Calculated properties

Crystal  Symmetry  Functional  Result
monoclinic Na₂Zn(OH)₄ (sodium tetrahydroxozincate)  P2₁/c  r2SCAN meta-GGA  average vibrational frequency of the sodium atoms 192 cm⁻¹; average vibrational frequency of the zinc atoms 177 cm⁻¹; average vibrational frequency of the oxygen atoms 362 cm⁻¹; average vibrational frequency of the hydrogen atoms 1662 cm⁻¹
Ag2Mg2TeO6  C2/m  r2SCAN meta-GGA  average vibrational frequency of the silver atoms 107 cm⁻¹; average vibrational frequency of the magnesium atoms 327 cm⁻¹; average vibrational frequency of the tellurium atoms 257 cm⁻¹; average vibrational frequency of the oxygen atoms 470 cm⁻¹
orthorhombic HgCd₃O₄  Pmn2₁  r2SCAN meta-GGA  average vibrational frequency of the mercury atoms 66 cm⁻¹; average vibrational frequency of the cadmium atoms 118 cm⁻¹; average vibrational frequency of the oxygen atoms 376 cm⁻¹
rhombohedral Sr₃MgIrO₆  R3̄c  r2SCAN meta-GGA  average vibrational frequency of the strontium atoms 145 cm⁻¹; average vibrational frequency of the magnesium atoms 287 cm⁻¹; average vibrational frequency of the iridium atoms 193 cm⁻¹; average vibrational frequency of the oxygen atoms 389 cm⁻¹
orthorhombic EuH₂ (europium(II) hydride)  Pnma  r2SCAN meta-GGA  average vibrational frequency of the europium atoms 93 cm⁻¹; average vibrational frequency of the hydrogen atoms 828 cm⁻¹
orthorhombic KCdF3  Pnma  r2SCAN meta-GGA  average vibrational frequency of the potassium atoms 121 cm⁻¹; average vibrational frequency of the cadmium atoms 144 cm⁻¹; average vibrational frequency of the fluorine atoms 227 cm⁻¹
monoclinic RbScCr₂O₈  C2/m  r2SCAN meta-GGA  average vibrational frequency of the rubidium atoms 66 cm⁻¹; average vibrational frequency of the scandium atoms 263 cm⁻¹; average vibrational frequency of the chromium atoms 451 cm⁻¹; average vibrational frequency of the oxygen atoms 430 cm⁻¹
BaAu2SiSe4  I222  r2SCAN+rVV10  average vibrational frequency of the barium atoms 67 cm⁻¹; average vibrational frequency of the gold atoms 73 cm⁻¹; average vibrational frequency of the silicon atoms 358 cm⁻¹; average vibrational frequency of the selenium atoms 149 cm⁻¹